Calculated properties

r²SCAN predicts that Al5Sb3Se3 in Pmm2 (on the lattice of Al5As3Se3) has an average distance from each atom to its closest neighbor of 2.400 Å and a mean distance between the antimony site and the 4 closest atoms of 2.537 Å.
GGA-PBEsol gives TiNiAs (titanium nickel arsenide) in P6<sub>3</sub>/mmc (at the lattice parameters of HfNiAs) an average distance from each atom to its closest neighbor of 2.435 Å and a mean distance between the titanium site and the 12 closest atoms of 2.854 Å.